Computed values

With DFT-LDA, we obtain for tetragonal ZrSnSe₄ in I4̄ a calculated smallest valence-to-conduction band gap at the same k-point of 1.039 eV.
Calculations on trigonal Mg₂CdZnO₄ in P3m1 (6 GPa) with DFT-LDA yield a calculated smallest valence-to-conduction band gap at the same k-point of 0.993 eV.
With HSE06@PBE, we obtain for rocksalt magnesium selenide in Fm3̄m a calculated smallest valence-to-conduction band gap at the same k-point of 3.512 eV. Experiment gives MgSe (zinc blende, F-43m) a band gap of 4.05 eV (300 K).
Calculations on rhombohedral ZrSiC₂ in R3m (+2.25% axial strain in the [0001] direction) with r2SCAN meta-GGA yield a calculated smallest valence-to-conduction band gap at the same k-point of 1.218 eV.
With HSE06 hybrid DFT, we obtain for cubic perovskite barium titanium oxide (4 GPa) a calculated smallest valence-to-conduction band gap at the same k-point of 3.362 eV. When BaTiO3 (Pm-3m) at ambient pressure is measured, the band gap is 3.41 eV (thermal gap from high-temperature equilibrium conductivity (above 600 C), conductivity minimum vs PO2).
With HSE06@PBE, we obtain for smithsonite (ZnCO3) in R-3c a calculated smallest valence-to-conduction band gap at the same k-point of 6.898 eV.
Calculations on tetragonal SnSi₄C₅ in I4̄m2 with GFN1-xTB (tight binding) yield a calculated smallest valence-to-conduction band gap at the same k-point of 2.147 eV.
Calculations on hexagonal MoSSe in P6̄m2 with HSE03 yield a calculated smallest valence-to-conduction band gap at the same k-point of 1.189 eV.
Calculations on Pb2ZrTiO6 in Amm2 (+2.25% biaxial strain in the (001) plane) with HSE06 hybrid DFT yield a calculated smallest valence-to-conduction band gap at the same k-point of 3.316 eV.
Calculations on rhombohedral ScZnAlO₄ in R3m (-3.6% (0001) biaxial strain) with HSE06 hybrid DFT yield a calculated smallest valence-to-conduction band gap at the same k-point of 5.080 eV.
Calculations on orthorhombic Zr₃N₂O₃ in Cmcm with PBE0 yield a calculated smallest valence-to-conduction band gap at the same k-point of 5.016 eV.
With HSE06@PBE, we obtain for tetragonal Ca₂GaTaN₄ in P4mm (in the unit cell of Sr₂GaTaN₄) a calculated smallest valence-to-conduction band gap at the same k-point of 2.475 eV.
Calculations on monoclinic Y₂In₃AlN₆ in Cm with HSE06 hybrid DFT yield a calculated smallest valence-to-conduction band gap at the same k-point of 1.583 eV.
With HSEsol, we obtain for Sc2GaAlO6 in Cm a calculated smallest valence-to-conduction band gap at the same k-point of 5.558 eV.
Calculations on hexagonal SnGe in P6₃mc with B3PW91 yield a calculated smallest valence-to-conduction band gap at the same k-point of 0.417 eV.
With HSE06 hybrid DFT, we obtain for a 2D sheet of WMoS₃Se a calculated smallest valence-to-conduction band gap at the same k-point of 2.306 eV.